We ran DFT-PBEsol on ordered Sr₀.₅Ca₀.₅BiO₃ [R3] and found that its mean electron effective mass is 0.43 m_e. We ran vdW-DF-cx on lanthanum aluminium oxide [Imma] and found that its mean electron effective mass is 0.61 m_e. We ran DFT-r2SCAN on ordered Sr₁.₅Ca₀.₅GeS₄ [C2] and found that its mean electron effective mass is 0.63 m_e. We ran DFT-r2SCAN on Al4SnGeTe2 [I-4] and found that its mean electron effective mass is 0.22 m_e. When a two-dimensional (2D) nanosheet of InSb₅Se₄Te₅ [Cm] (2L) is calculated with r2SCAN+D3(BJ) (remark: doubtful), the mean electron effective mass is 0.30 m_e. When RbLiBr2 [Immm] is calculated with PBEsol+D3, the mean electron effective mass is 0.36 m_e. We ran DFT (LDA) on Ag₆AsPS₆ [R3] and found that its mean electron effective mass is 0.44 m_e. We ran r2SCAN+D3(BJ) on Be3Se2S [C2/m] (remark: doubtful) and found that its mean electron effective mass is 0.50 m_e. We ran DFT-PBEsol on Na₃BaSr₂AsSb₂ [Amm2] and found that its mean electron effective mass is 0.16 m_e. We ran DFT (LDA) on ZnScAlSnN₄ [Pm] and found that its mean electron effective mass is 0.20 m_e. When Ca₂MgTe₃ [Immm] is calculated with r2SCAN+D3(BJ) (remark: doubtful), the mean electron effective mass is 0.37 m_e. We ran HSE12 on ordered In₀.₂₅Ga₀.₇₅P₀.₇₅As₀.₂₅ [Pm] and found that its mean electron effective mass is 0.14 m_e. We ran DFT-r2SCAN on Cs₂NiH₄ [I4/mmm] and found that its mean electron effective mass is 0.56 m_e. We ran DFT (LDA) on a sheet of KPb2C2O6F [P63/mmc] (1 layer) and found that its mean electron effective mass is 1.38 m_e. When InSbSe [Pm] is calculated with rVV10, the mean electron effective mass is 0.58 m_e. When SbVO₄ [I4₁/a] is calculated with TM, the mean electron effective mass is 0.85 m_e.